Calculations on an O atom (bonded to 4 In; 3.06 Å from the defect) at interstitial H (charge +1; as a hydroxyl; nearest metals In at 2.6 Å, In at 2.7 Å, In at 2.7 Å, In at 2.9 Å and In at 2.9 Å) in In₂O₃ (amorphous) with DFT-r2SCAN (remark: not checked against measurements; a learned potential made the glass; without the cell's charged background, about 0.2 eV higher per unit of positive charge; with the core hole its sign may differ) yield an initial-state O 1s core-level shift (CLS) from the mean O binding energy in the defect-free film of 0.37 eV and a defect-induced initial-state shift in the O 1s binding energy of the same atom of 0.08 eV.

Calculations on an O atom (bonded to 3 In; 3.11 Å from the defect) at interstitial H (charge -1; as H on metal; nearest metals Zn at 1.7 Å, Zn at 2.0 Å, In at 2.4 Å, In at 2.8 Å and Ga at 3.6 Å) in amorphous In-Ga-Zn oxide (In:Ga:Zn = 2:3:1) with DFT-r2SCAN (remark: not checked against measurements; a learned potential made the glass; usually not the lowest form at this charge; includes a lasting rearrangement of the glass; without the cell's charged background, about 0.2 eV higher per unit of positive charge; with the core hole its sign may differ) yield an initial-state O 1s core-level shift (CLS) from the mean O binding energy in the defect-free film of -0.29 eV and a defect-induced initial-state shift in the O 1s binding energy of the same atom of 0.16 eV.

With DFT-r2SCAN, we obtain for an O atom (bonded to 3 In and 1 Ga; 3.14 Å from the defect) at an O vacancy (charge +2; the missing O was bonded to 2 In and 2 Ga; nearest metals Ga at 2.0 Å, Ga at 2.1 Å, In at 2.6 Å, In at 2.7 Å and In at 3.6 Å) in amorphous ternary oxide containing indium and gallium in a mole ratio of 3 to 1 (remark: not checked against measurements; a learned potential made the glass; without the cell's charged background, about 0.2 eV higher per unit of positive charge; with the core hole its sign may differ) an initial-state O 1s core-level shift (CLS) from the mean O binding energy in the defect-free film of -0.10 eV and a defect-induced initial-state shift in the O 1s binding energy of the same atom of -0.03 eV.

With DFT-r2SCAN, we obtain for an O atom (bonded to 1 Ga and 2 Zn; 3.07 Å from the defect) at interstitial H (charge +1; as a hydroxyl; nearest metals Ga at 2.3 Å, Zn at 2.4 Å, Zn at 2.4 Å, Ga at 2.7 Å and Zn at 2.7 Å) in amorphous phase of In-Ga-Zn-O with 1:3:2 cation stoichiometry (remark: not checked against measurements; a learned potential made the glass; without the cell's charged background, about 0.2 eV higher per unit of positive charge; with the core hole its sign may differ) an initial-state O 1s core-level shift (CLS) from the mean O binding energy in the defect-free film of -0.41 eV and a defect-induced initial-state shift in the O 1s binding energy of the same atom of 0.23 eV.

With DFT-r2SCAN, we obtain for an O atom (bonded to 1 In and 3 Zn; 3.07 Å from the defect) at an O vacancy with one H 3.0 Å away (charge -1; as H on metal; the missing O was bonded to 1 In and 3 Zn; the metals nearest to the vacant site are Zn at 1.4 Å, Zn at 1.5 Å, In at 2.1 Å, Zn at 2.5 Å and Zn at 3.2 Å) in amorphous In-Zn oxide (In:Zn = 1:3) (remark: not checked against measurements; a learned potential made the glass; it may ionize in a larger cell; metals trap two of the electrons, and in HSE06 such forms are almost never as stable as charge +1; without the cell's charged background, about 0.2 eV higher per unit of positive charge; with the core hole its sign may differ) an initial-state O 1s core-level shift (CLS) from the mean O binding energy in the defect-free film of 0.21 eV and a defect-induced initial-state shift in the O 1s binding energy of the same atom of -0.07 eV.

Calculations on an O atom (bonded to 1 In and 2 Ga; 3.43 Å from the defect) at an O vacancy (charge +2; the missing O was bonded to 2 In and 1 Ga; nearest metals Ga at 2.0 Å, In at 2.4 Å, In at 2.4 Å, Zn at 3.1 Å and Ga at 3.3 Å) in amorphous phase of In-Ga-Zn-O with 2:1:2 cation stoichiometry with DFT-r2SCAN (remark: not checked against measurements; a learned potential made the glass; without the cell's charged background, about 0.2 eV higher per unit of positive charge; with the core hole its sign may differ) yield an initial-state O 1s core-level shift (CLS) from the mean O binding energy in the defect-free film of 0.59 eV and a defect-induced initial-state shift in the O 1s binding energy of the same atom of 0.52 eV.

With DFT-r2SCAN, we obtain for an O atom (bonded to 2 Ga and 1 Zn; 3.12 Å from the defect) at an O vacancy (charge 0; the missing O was bonded to 2 Ga and 1 Zn; nearest metals Ga at 1.2 Å, Ga at 1.5 Å, Zn at 2.7 Å, Ga at 3.5 Å and Zn at 3.6 Å) in amorphous ternary oxide containing gallium and zinc in a mole ratio of 2 to 1 (remark: not checked against measurements; a learned potential made the glass; includes a lasting rearrangement of the glass; with the core hole its sign may differ) an initial-state O 1s core-level shift (CLS) from the mean O binding energy in the defect-free film of 0.36 eV and a defect-induced initial-state shift in the O 1s binding energy of the same atom of 0.24 eV.

Calculations on an O atom (bonded to 3 Ga; 2.68 Å from the defect) at interstitial H (charge -1; as H on metal; nearest metals In at 1.7 Å, In at 2.3 Å, Ga at 3.0 Å, In at 3.1 Å and Ga at 3.1 Å) in amorphous ternary oxide containing indium and gallium in a mole ratio of 1 to 2 with DFT-r2SCAN (remark: not checked against measurements; a learned potential made the glass; usually not the lowest form at this charge; without the cell's charged background, about 0.2 eV higher per unit of positive charge; with the core hole its sign may differ) yield an initial-state O 1s core-level shift (CLS) from the mean O binding energy in the defect-free film of 0.17 eV and a defect-induced initial-state shift in the O 1s binding energy of the same atom of -0.03 eV.

Calculations on an O atom (neighbours Ga at 1.90 Å (which has 5 O), Zn at 1.99 Å (5 O), In at 2.10 Å (6 O); 2.47 Å from the defect) at an O vacancy (charge 0; the missing O was bonded to 1 In and 2 Ga; nearest metals Ga at 1.5 Å, Ga at 1.7 Å, In at 2.7 Å, Ga at 3.3 Å and Zn at 3.6 Å) in amorphous phase of In-Ga-Zn-O with 3:2:1 cation stoichiometry with DFT-r2SCAN (remark: not checked against measurements; a learned potential made the glass; with the core hole its sign may differ) yield an initial-state O 1s core-level shift (CLS) from the mean O binding energy in the defect-free film of -0.11 eV and a defect-induced initial-state shift in the O 1s binding energy of the same atom of 0.34 eV.

With DFT-r2SCAN, we obtain for an O atom (bonded to 2 Ga and 1 Zn; 3.79 Å from the defect) at an O vacancy (charge +2; the missing O was bonded to 2 In, 1 Ga and 1 Zn; nearest metals Ga at 2.1 Å, In at 2.3 Å, Zn at 2.6 Å, In at 3.1 Å and Zn at 3.3 Å) in amorphous phase of In-Ga-Zn-O with 1:2:1 cation stoichiometry (remark: not checked against measurements; a learned potential made the glass; without the cell's charged background, about 0.2 eV higher per unit of positive charge; with the core hole its sign may differ) an initial-state O 1s core-level shift (CLS) from the mean O binding energy in the defect-free film of -0.15 eV and a defect-induced initial-state shift in the O 1s binding energy of the same atom of -0.10 eV.

Calculations on an O atom (bonded to 3 Ga; 3.09 Å from the defect) at an O vacancy (charge +2; the missing O was bonded to 3 Ga; nearest metals Ga at 2.4 Å, Ga at 2.5 Å, Ga at 2.7 Å, Ga at 3.1 Å and Ga at 3.7 Å) in Ga₂O₃ (amorphous) with DFT-r2SCAN (remark: not checked against measurements; a learned potential made the glass; includes a lasting rearrangement of the glass; without the cell's charged background, about 0.2 eV higher per unit of positive charge; with the core hole its sign may differ) yield an initial-state O 1s core-level shift (CLS) from the mean O binding energy in the defect-free film of 0.58 eV and a defect-induced initial-state shift in the O 1s binding energy of the same atom of 0.11 eV.

With DFT-r2SCAN, we obtain for an O atom (bonded to 1 In and 2 Ga; 2.40 Å from the defect) at interstitial H (charge -1; as H on metal; nearest metals In at 1.7 Å, Ga at 2.6 Å, In at 2.7 Å, Ga at 2.8 Å and Zn at 2.8 Å) in amorphous phase of In-Ga-Zn-O with 1:4:1 cation stoichiometry (remark: not checked against measurements; a learned potential made the glass; usually not the lowest form at this charge; without the cell's charged background, about 0.2 eV higher per unit of positive charge; with the core hole its sign may differ) an initial-state O 1s core-level shift (CLS) from the mean O binding energy in the defect-free film of 0.02 eV and a defect-induced initial-state shift in the O 1s binding energy of the same atom of -0.18 eV.